Si(100)-(2×1), with one Cl on each dimer atom, reaction SiH3Me → SiH2Me* + H* (opening one of the surface's Si-Si bonds; SiH3Me = methylsilane), 1.18 nm² cell, gas at 10 Pa | transition-state theory on ωB97M-V//r²SCAN+rVV10 (remark: r2SCAN+rVV10 missed its lab check on sticking probabilities; a higher saddle may lie on the way; with estimated vibrations) | log10 of the rate constant from the adsorbed state in s⁻¹ at 250 °C -11.3
clean TiN (100) facet, reaction [C5H4N]* + Ru(dmbd)(CO)3 → [C5H4N]Ru(dmbd)(CO)2* + CO (Ru(dmbd)(CO)3 = tricarbonyl(2,3-dimethylbutadiene)ruthenium) at a full inhibitor layer of pyridine (bound by pyridine → C5H4N* + ½ H2; 4.5 per nm²), less one molecule per cell,, 1.78 nm² surface unit cell, gas-phase pressure of 10 Pa | transition-state theory on rev-vdW-DF2//r²SCAN+rVV10 (remark: not checked against measurements; from a constrained structure, not a true saddle; its electronic state is in doubt; with estimated vibrations) | log10 of the rate constant from the adsorbed state in s⁻¹ at 250 °C -29.0
amorphous SiO$_2$ surface bearing 4.1 OH groups per nm², reaction O-H* + Ru(EtCp)2 → O-Ru(EtCp)* + EtCpH (Ru(EtCp)2 = bis(ethylcyclopentadienyl)ruthenium) at a full inhibitor layer of CF3COOH (bound by CF3COOH + OH* → C2O2F3* + H2O; 3.4 per nm²), 1.45 nm² surface unit cell, gas-phase pressure of 10 Pa | transition-state theory on HSE06-D3(BJ)//r²SCAN+rVV10 (remark: not checked against measurements; a higher saddle may lie on the way; crowded by its periodic images; from a constrained structure, not a true saddle; one patch of a glass that a learned potential made; the slab has a lower form; with estimated vibrations) | log10 of the rate constant from the adsorbed state in s⁻¹ at 250 °C -27.9
amorphous HfO$_2$ surface bearing 6.7 OH groups per nm², reaction [C6H6N]* + Ru(tmm)(CO)3 → [C6H6N]Ru(tmm)(CO)2* + CO (Ru(tmm)(CO)3 = tricarbonyl(trimethylenemethane)ruthenium) at a full inhibitor layer of aniline (bound by aniline + OH* → C6H6N* + H2O; 4.2 per nm²), 1.19 nm² surface unit cell, gas-phase pressure of 10 Pa | transition-state theory on ωB97M-V//r²SCAN+rVV10 (remark: not checked against measurements; from a constrained structure, not a true saddle; one patch of a glass that a learned potential made; with estimated vibrations) | log10 of the rate constant from the adsorbed state in s⁻¹ at 250 °C -27.3